Calculated properties

BaMoS3 (P63/mmc) was studied in PBEsol, where its DOS within ~0.2 eV of EF equals 0.416 states/eV per atom, its degree of spin polarisation around EF equals 66.39 % and its largest atomic spin magnetic moment equals 1.023 Bohr magnetons.

Within BLYP, NiSn (Pnma) (-2.25% uniaxial strain along [001], other dimensions held) is found to have a DOS within ~0.2 eV of EF of 0.280 states/eV per atom.

β-LiPb (Pm-3m) (-3.6% uniaxial strain along [110]) was studied in PBE, where its DOS within ~0.2 eV of EF equals 0.343 states/eV per atom and its avg. Fermi velocity vF equals 13.69 10⁵ m/s.

Ge3Si2C3 (No. 6) ((100) in-plane biaxial strain of +0.8%) was studied in LDA, where its DOS within ~0.2 eV of EF equals 0.047 states/eV per atom.

V4CN3 (No. 221) (7.5 GPa) was studied in LDA, where its DOS within ~0.2 eV of EF equals 0.690 states/eV per atom.

Within PBEsol, iron diantimonide (No. 58) (in the RuSb2 lattice) is found to have a DOS within ~0.2 eV of EF of 0.935 states/eV per atom, a degree of spin polarisation around EF of -62.60 % and a largest atomic spin magnetic moment of 0.984 Bohr magnetons.

Within rev-vdW-DF2, ZrMoTi2Si4 (No. 25) is found to have a DOS within ~0.2 eV of EF of 0.590 states/eV per atom.

IrCoGeSi (No. 4) ([001] axis strained by +2%, remaining dimensions unchanged) was studied in LDA (remark: doubtful: the average over energy may be far from the value at the Fermi level itself, and can even change the other way), where its DOS within ~0.2 eV of EF equals 0.377 states/eV per atom.

Pd4GeSi (C2/m) (-1.2% biaxial strain in the (001) plane) was studied in PBEsol, where its DOS within ~0.2 eV of EF equals 0.364 states/eV per atom, its elastic strain energy equals 3.072 meV/atom and its average of the two in-plane principal stresses (tension taken as positive) equals -2.525 GPa.

Within LDA, CdI2-type iron dibromide (-1% uniaxial strain parallel to [11-20]) is found to have a DOS within ~0.2 eV of EF of 1.001 states/eV per atom, an avg. Fermi velocity vF of 1.106 10⁵ m/s, a degree of spin polarisation around EF of -100 %, a largest atomic spin magnetic moment of 3.433 Bohr magnetons, an elastic strain energy of 0.468 meV/atom and a σ (uniaxial, tension positive) of -0.718 GPa. In experiments on unstrained FeBr2 (P-3m1), the ordered moment is 4.2 μB (for Fe, 4.2 K).

Within r²SCAN, KLaCrO3 (No. 44) (remark: not the ground state) is found to have a DOS within ~0.2 eV of EF of 0.148 states/eV per atom, a degree of spin polarisation around EF of 28.26 % and a largest atomic spin magnetic moment of 2.679 Bohr magnetons.

Ni2Cu5 (No. 12) (-3% biaxial strain in (001), no Poisson relaxation) was studied in PW91, where its DOS within ~0.2 eV of EF equals 0.552 states/eV per atom, its elastic strain energy equals 25.26 meV/atom and its average of the two in-plane principal stresses (tension taken as positive) equals -13.26 GPa.

Within revPBE, ZrTaC2 (R-3m) is found to have a DOS within ~0.2 eV of EF of 0.289 states/eV per atom and an avg. Fermi velocity vF of 7.183 10⁵ m/s.

L12 TiCo3 (Pm-3m) was studied in LDA, where its DOS within ~0.2 eV of EF equals 1.294 states/eV per atom, its avg. Fermi velocity vF equals 2.453 10⁵ m/s and its largest atomic spin magnetic moment equals 0.000 Bohr magnetons.

CoCuSi2 (No. 26) ((001) in-plane biaxial strain of +0.75%) was studied in PBE, where its DOS within ~0.2 eV of EF equals 0.309 states/eV per atom.

Al2WMo (No. 12) ((001) in-plane biaxial strain of -1%) was studied in PBEsol, where its DOS within ~0.2 eV of EF equals 0.522 states/eV per atom, its avg. Fermi velocity vF equals 6.576 10⁵ m/s, its elastic strain energy equals 3.998 meV/atom and its average of the two in-plane principal stresses (tension taken as positive) equals -4.191 GPa.